clean Ru(0001), F atom (bonded to Mo, and to Ru of the surface; F-Mo 2.10 Å, F-surface Ru 2.19 Å; one of 2 alike) of intact adsorbed MoF6, 0.99 nm⁻² coverage by r²SCAN ΔSCF on r²SCAN+rVV10 geometries (remark: not checked against measurements; at best metastable, as a reacted form is lower) → F 1s core-electron binding energy shift (ΔCEBE) relative to F bound to Mo in an isolated MoF6 molecule once the adsorbate-free substrate's work function is added -4.86 eV, F 1s CLS in the initial-state approximation, relative to F bonded to Mo in gas-phase MoF6, after addition of the adsorbate-free slab's work function -2.07 eV, final-state term of ΔBE(F 1s) vs. F bonded to Mo in gas-phase MoF6, after adding the work function Φ of the adsorbate-free surface -2.79 eV
Ir(111)-(2×2) with 0.25 ML of O in fcc sites, F atom (bonded to Ir of the surface; accepting an H bond from O) of reacted HF (split into F (on Ir) and H (on O)), 0.98 nm⁻² coverage by RPBE ΔSCF on r²SCAN+rVV10 geometries (remark: not checked against measurements; other products may be lower) → F 1s core-electron binding energy shift (ΔCEBE) relative to F bound to H in an isolated HF molecule once the adsorbate-free substrate's work function is added -6.31 eV
bare monoclinic HfO2(-111), F atom (bonded to C; one of 6 alike) of intact adsorbed octafluorocyclobutane, coverage 0.76 per nm² by r²SCAN ΔSCF on r²SCAN+rVV10 geometries (remark: not checked against measurements) → F 1s core-level shift with respect to C-bound F in gaseous C4F8 -0.28 eV, F 1s XPS shift due to initial-state effects, relative to C-bound F in C4F8 vapor 0.51 eV, screening contribution to the F 1s binding energy shift with respect to F bound to C in gaseous C4F8 -0.79 eV
bare CoSi2(111) slab whose topmost trilayer is Si–Co–Si, F atom (bonded to C; F-C 1.34 Å; one of 2 alike) of intact adsorbed hexafluorobutadiene, 0.91 nm⁻² coverage by RPBE ΔSCF on r²SCAN+rVV10 geometries (remark: not checked against measurements; at best metastable, as a reacted form is lower) → F 1s CLS w.r.t. C-bound F in C4F6(g) (heavy-neighbour distance 1.35 Å, adsorbate-free surface WF added) -2.04 eV
bare C54-TiSi2(001), F atom (bonded to Ti of the surface; one of 2 alike) of reacted F2 (split into 2 × F (on Ti)), coverage 0.64 per nm² by r²SCAN ΔSCF on r²SCAN+rVV10 geometries (remark: not checked against measurements; the thin slab distorts; the surface is metastable, as it has a lower form; other products may be lower) → change in F 1s binding energy from that of F bonded to F in F2 vapour, after adding the surface's pre-adsorption work function -9.20 eV, initial-state term of ΔE_B(F 1s) relative to F bonded to F in gaseous F2 (adsorbate-free work function φ added to the surface E_B) -4.61 eV, final-state effect on the fluorine 1s core-level shift from fluorine bonded to another F atom in an isolated F2 molecule after vacuum-level alignment with the adsorbate-free surface's work function -4.59 eV
amorphous Si2N2O with 1.7 NH2, 3.4 OH and 3.4 NH per nm², F atom (in C5HF6O2, which has no bond to the surface; bonded to C; one of 6 alike) of reacted hexafluoroacetylacetone (enol) (split into C5HF6O2 (with no bond to the surface) and H (on N)), coverage 0.85 per nm² by r²SCAN ΔSCF on r²SCAN+rVV10 geometries (remark: not checked against measurements; one small patch, and a learned potential made the glass; the surface is metastable, as it has a lower form; other products may be lower) → F 1s XPS chemical shift from F in the 1.34 Å F–C bond of gas-phase hexafluoroacetylacetone (Hhfac) -2.12 eV, initial-state part of the F 1s shift (relative to F bonded to C in gaseous Hhfac, 1.34 Å from its heavy neighbour) -1.37 eV, final-state (screening) part of the F 1s shift (relative to F bonded to C in gaseous Hhfac, 1.34 Å from its heavy neighbour) -0.75 eV
hydroxylated α-Al2O3(0001), with 15.3 bridging OH per nm², F atom (bonded to Sn; one of 2 alike) of intact adsorbed SnF4, coverage 0.73 per nm² by HSE06 ΔSCF on r²SCAN+rVV10 geometries (remark: not checked against measurements; at best metastable, as a reacted form is lower; a bond of the surface opens) → F 1s core-level shift with respect to Sn-bound F in gaseous SnF4 -4.80 eV
clean TiN(100) surface, F atom (bonded to Ti of the surface; one of 2 alike) of reacted XeF2 (split into Xe (on Ti) and 2 × F (on Ti)), 0.86 nm⁻² coverage by r²SCAN ΔSCF on r²SCAN+rVV10 geometries (remark: not checked against measurements; other products may be lower) → F 1s core-electron binding energy shift (ΔCEBE) relative to F bound to Xe in an isolated XeF2 molecule once the adsorbate-free substrate's work function is added -4.62 eV, F 1s CLS in the initial-state approximation, relative to F bonded to Xe in gas-phase XeF2, after addition of the adsorbate-free slab's work function -2.27 eV, final-state term of ΔBE(F 1s) vs. F bonded to Xe in gas-phase XeF2, after adding the work function Φ of the adsorbate-free surface -2.35 eV
clean AlN(10-10) surface, F atom (in CF; bonded to C) of reacted CF2 (split into CF (on Al and N) and F (on Al)), 1.08 nm⁻² coverage by HSE06 ΔSCF on r²SCAN+rVV10 geometries (remark: not checked against measurements; other products may be lower) → F 1s core-level shift with respect to C-bound F in gaseous CF2 -4.55 eV
bare amorphous InGaZnO4, F atom (in CF; bonded to C) of reacted CF2 (split into CF (on Ga and O) and F (on Ga and Zn)), coverage 0.86 per nm² by HSE06 ΔSCF on r²SCAN+rVV10 geometries (remark: not checked against measurements; one small patch, and a learned potential made the glass; other products may be lower; less sure, as electrons probably drifted into a level that the hole pulls down) → F 1s core-level shift with respect to C-bound F in gaseous CF2 -1.31 eV
α-cristobalite SiO2(101) with a surface Si–CH3 density of 4.9 nm⁻², F atom (bonded to Si of the surface) of reacted F2 (split into CH3F (with CH3 from the slab, with no bond to the surface) and F (on Si)), 0.61 nm⁻² coverage by r²SCAN ΔSCF on r²SCAN+rVV10 geometries (remark: not checked against measurements; other products may be lower) → F 1s XPS chemical shift referenced to the F-bonded F atom of gas-phase F2 -5.06 eV, fluorine 1s binding energy shift excluding final-state relaxation (measured from F bonded to one neighbouring F in F2 vapour) -3.39 eV, final-state effect on the fluorine 1s core-level shift from fluorine bonded to another F atom in an isolated F2 molecule -1.67 eV
rutile tin dioxide (space group P4_2/mnm), In on the Sn site complexed with F on the O site, charge 0, atom: F with 2 Sn at 2.15 to 2.16 Å, 1 In at 2.29 Å and 1 O at 2.67 Å, part of the defect by HSE06 ΔSCF on r²SCAN geometries (remark: such values missed their lab check, which had only other elements) → ΔE_B(F 1s) relative to F_O (q = +1) -0.57 eV
clean RuAl(110) surface, F atom (bonded to Al and 2 Ru of the surface) of reacted SF4 (split into FS (on Ru), F (on Al) and 2 × F (on Al and Ru)), 1.00 nm⁻² coverage by r²SCAN ΔSCF on r²SCAN+rVV10 geometries (remark: not checked against measurements; other products may be lower) → F 1s BE shift (adsorbate-free surface's work function added, ref. average of the inequivalent S-bonded F atoms in SF4 gas) -4.97 eV, initial-state part of the F 1s shift (relative to F bonded to S in gaseous SF4, the mean over its unlike such atoms, after adding the adsorbate-free surface's work function) -1.54 eV, final-state (screening) part of the F 1s shift (relative to F bonded to S in gaseous SF4, the mean over its unlike such atoms, after adding the adsorbate-free surface's work function) -3.43 eV
amorphous Si3N4 bearing 4.3 NH2 groups and 4.3 NH groups per square nanometer, F atom (bonded to Si of the surface) of reacted MoF6 (split into F5Mo (on N) and F (on Si)), 0.86 nm⁻² coverage by r²SCAN ΔSCF on r²SCAN+rVV10 geometries (remark: not checked against measurements; one small patch, and a learned potential made the glass; the surface is metastable, as it has a lower form; other products may be lower) → F 1s core-level shift with respect to Mo-bound F in gaseous MoF6 -2.90 eV, F 1s XPS shift due to initial-state effects, relative to Mo-bound F in MoF6 vapor -2.70 eV, screening contribution to the F 1s binding energy shift with respect to F bound to Mo in gaseous MoF6 -0.20 eV
anatase titanium dioxide, N on the O site complexed with F on the O site, charge 0, atom: F with 3 Ti at 2.03 to 2.23 Å, 1 O at 2.47 Å and 1 N at 2.53 Å, part of the defect by r²SCAN ΔSCF (remark: such values missed their lab check, which had only other elements) → ΔE_B(F 1s) relative to F_O (q = +1) -0.23 eV, initial-state F 1s binding-energy shift with respect to the F_O defect with charge +1 -0.19 eV, core-hole screening contribution to the F 1s binding-energy shift with respect to substitutional F_O with charge +1 -0.04 eV
Si(100)-(2×1) with two H atoms per dimer, one at each end, F atom (bonded to Si of the surface) of reacted hexafluorobutadiene (split into C4F5 (on Si) and F (on Si)), 0.85 nm⁻² coverage by HSE06 ΔSCF on r²SCAN+rVV10 geometries (remark: not checked against measurements; other products may be lower) → F 1s XPS chemical shift with respect to the F atom of gas-phase C4F6 that is bound to C and lies 1.35 Å from its non-hydrogen neighbour -3.38 eV
clean NiAl(110) surface, F atom (bonded to 2 Al of the surface) of reacted ClF3 (split into Cl (on Al and Ni) and 3 × F (on Al)), 1.08 nm⁻² coverage by RPBE ΔSCF on r²SCAN+rVV10 geometries (remark: not checked against measurements; other products may be lower) → F 1s BE shift (adsorbate-free surface's work function added, ref. average of the inequivalent Cl-bonded F atoms in ClF3 gas) -3.13 eV
Mo(110), with half a layer of O in threefold hollows (2×1), F atom (bonded to 3 Mo of the surface) of reacted SF6 (split into F3S (on O) and 3 × F (on Mo)), coverage 0.89 per nm² by RPBE ΔSCF on r²SCAN+rVV10 geometries (remark: not checked against measurements; other products may be lower) → F 1s core-electron binding energy shift (ΔCEBE) relative to F bound to S in an isolated SF6 molecule once the adsorbate-free substrate's work function is added -5.21 eV
clean W(110), F atom (in F3Si; bonded to Si) of reacted SiF4 (split into F3Si (on W) and F (on W)), 0.88 nm⁻² coverage by r²SCAN ΔSCF on r²SCAN+rVV10 geometries (remark: not checked against measurements; other products may be lower) → F 1s core-electron binding energy shift (ΔCEBE) relative to F bound to Si in an isolated SiF4 molecule once the adsorbate-free substrate's work function is added -3.81 eV, F 1s CLS in the initial-state approximation, relative to F bonded to Si in gas-phase SiF4, after addition of the adsorbate-free slab's work function -0.96 eV, final-state term of ΔBE(F 1s) vs. F bonded to Si in gas-phase SiF4, after adding the work function Φ of the adsorbate-free surface -2.85 eV
rutile germanium dioxide, F on the O site complexed with As on the Ge site, charge 0, atom: F with 2 Ge at 1.90 to 1.94 Å, 1 As at 2.31 Å and 2 O at 2.44 to 2.45 Å, part of the defect by PBEsol ΔSCF on r²SCAN geometries (remark: such values missed their lab check, which had only other elements) → ΔE_B(F 1s) relative to F_O (q = +1) -0.94 eV
4H-SiC (space group P63mc), interstitial F next to interstitial F, 4H polytype, charge 0, atom: F with 3 Si at 1.84 to 2.06 Å, 1 F at 2.13 Å and 5 C at 2.31 to 2.34 Å, part of the defect by r²SCAN ΔSCF (remark: such values missed their lab check, which had only other elements) → ΔE_B(F 1s) relative to F_C (q = +1) -2.08 eV, initial-state F 1s binding-energy shift with respect to the F_C defect with charge +1 -2.25 eV, core-hole screening contribution to the F 1s binding-energy shift with respect to substitutional F_C with charge +1 0.17 eV